compound & space group & system & method & cell volume per atom [A^3/atom] \\
\hline
rhombohedral InCu$_3$O$_2$ & R-3m, rhombohedral & at 10 GPa & r2SCAN & 14 \\
orthorhombic AlB$_2$N$_3$ & Imm2, orthorhombic & at 5 GPa & PBEsol & 7 \\